Calculated properties

dissociation of adsorbed CF into C* and F* on Rh(111) / r2SCAN+rVV10//rev-vdW-DF2 (remark: not checked against measurements; the slab's lower magnetic state isn't used) / reaction energy at infinite separation of the adsorbed species 0.21 eV
the reaction HCOO* → CO2* + H* on Ru(0001) / rev-vdW-DF2 (remark: not checked against measurements) / reaction energy at infinite separation of the adsorbed species 0.19 eV
elementary step MoOF* + * → MoO* + F* on Mo(110) / RPBE//rev-vdW-DF2 (remark: this method puts whole depositions too far uphill) / reaction energy at infinite separation of the adsorbed species 0.72 eV
Si(001)-(2×1):H surface, apart from the reacting sites, reaction SiH3* → SiH* + H2(g) (elimination from an adsorbed fragment; the group's H leaves with one of its own H atoms) at the two atoms of one dimer (Si-SiH3 and Si-H), slab model with a 2.36 nm² lateral cell / ωB97M-V//r2SCAN+rVV10 (remark: not checked against measurements) / reaction energy ΔE_r to the isolated products 2.12 eV / ΔE_rxn (adsorbed products, before desorption) 2.05 eV / energy cost of desorbing the gaseous product from the surface 0.07 eV
amorphous SiO2 with 4.1 OH per nm², reaction [C2F3O2]* + Ru(EtCp)2 → EtCp* + [C2F3O2]Ru(EtCp) (Ru(EtCp)2 = bis(ethylcyclopentadienyl)ruthenium) at a full inhibitor layer of CF3COOH (bound by CF3COOH + OH* → C2O2F3* + H2O; 3.4 per nm²), less one molecule per cell,, 1.45 nm² cell / ωB97M-V//r2SCAN+rVV10 (remark: not checked against measurements; one patch of a glass that a learned potential made; the separated products may be too high; the slab has a lower form) / reaction energy between isolated reactants and isolated products 2.84 eV
W(110) with 0.9 I per nm² on its terrace, etch step *WI2 + *I → WI3(g) (the W is an adatom, and takes I from the terrace), 1.13 nm² cell / r2SCAN+rVV10 (remark: not checked against measurements; other bonds change too) / surface reaction energy before product desorption 0.36 eV
CH₃CH + O → CH₃C + OH reaction with all species adsorbed on Cu(111) / RPBE//rev-vdW-DF2 (remark: not checked against measurements) / reaction energy at infinite separation of the adsorbed species -0.40 eV
reaction Ni(iPr-dad)* → Ni* + iPr-dad* on Ni/Si-terminated NiSi(111), iPr-dad: 1,4-diisopropyl-1,4-diazabutadiene / rev-vdW-DF2 (remark: this method puts whole depositions too far uphill; the surface itself rearranges) / reaction energy at infinite separation of the adsorbed species -0.52 eV
reaction TiCpNCl2* → TiCpCl2* + N* on N/Ti-terminated TiN(100) / RPBE//rev-vdW-DF2 (remark: this method puts whole depositions too far uphill) / reaction energy at infinite separation of the adsorbed species 2.24 eV
amorphous Ta₂O₅ with 4.7 OH/nm², reaction [C2H3O2]* + HfCl4 → Cl* + [C2H3O2]HfCl3* at a full inhibitor layer of acetic acid (bound by AcOH + OH* → C2H3O2* + H2O; 3.9 per nm²), less one molecule per cell,, 1.27 nm² of surface per supercell / optB88-vdW//r2SCAN+rVV10 (remark: not checked against measurements; in the adsorbed product the ligand only bridges to the surface; one patch of a glass that a learned potential made; the slab has a lower form) / adsorbed-product state energy with respect to the isolated reactants -1.94 eV
surface reaction HCOOH_ads → HCO_ads + OH_ads on Ir(111) with a F precoverage of 11.6 × 10¹⁴ atoms/cm², slab area 1.03 × 10⁻¹⁴ cm² per cell / rev-vdW-DF2 (remark: not checked against measurements) / reaction energy at infinite separation of the adsorbed species 0.31 eV
amorphous Al₂O₃ with 7.2 OH/nm², reaction MoCl5 → MoCl4* + Cl* at a full inhibitor layer of hexafluoroacetylacetone (enol) (bound by Hhfac + OH* → C5HO2F6* + H2O; 2.7 per nm²), 1.11 nm² of surface per supercell / optB88-vdW//r2SCAN+rVV10 (remark: not checked against measurements; a product has no bond to the surface, and might desorb; a surface atom is drawn up, over an unknown barrier; one patch of a glass that a learned potential made; other bonds change too; the slab has a lower form) / adsorbed-product state energy with respect to the isolated reactants -0.19 eV
SiHBr* → SiH* + Br* on the Mo/Si-terminated (110) surface of tetragonal MoSi₂ / rev-vdW-DF2 (remark: not checked against measurements) / reaction energy at infinite separation of the adsorbed species -0.43 eV
amorphous HfO₂ with 6.7 OH/nm², reaction O-H* + Ru(EtCp)2 → O-Ru(EtCp)* + EtCpH (Ru(EtCp)2 = bis(ethylcyclopentadienyl)ruthenium) at a full inhibitor layer of ethanol (bound by EtOH + OH* → C2H5O* + H2O; 5.9 per nm²), less one molecule per cell,, 1.19 nm² of surface per supercell / r2SCAN+rVV10 (remark: not checked against measurements; one patch of a glass that a learned potential made) / adsorbed-product state energy with respect to the isolated reactants 1.77 eV / reaction energy between isolated reactants and isolated products 2.59 eV
the reaction Ti(CH3)Cl3* + H* → TiCl3* + CH4* on Si-terminated C54-TiSi2(111) / rev-vdW-DF2 (remark: this method puts whole depositions too far uphill) / reaction energy at infinite separation of the adsorbed species -0.46 eV